At the r2SCAN meta-GGA level, the (10-10) facet of Cu$_{5}$Mg (space group R32, no. 155) (film thickness 3.9 Å) shows a mean NN distance of 2.448 Å, an extent of the slab's atomic coordinates along the surface normal of 3.185 Å and a separation of the closest pair of atoms of 2.355 Å.

According to r2SCAN+rVV10, a Zr atom occupying a La lattice site (site 1 of 2) in ordered LaTa$_{0.5}$Nb$_{0.5}$O$_{4}$ (space group P2, no. 3) (substituted fraction x = 1/4) (remark: doubtful: it includes the strain energy of another functional's geometry) has a ΔE$_{sub}$ of 1.8 eV.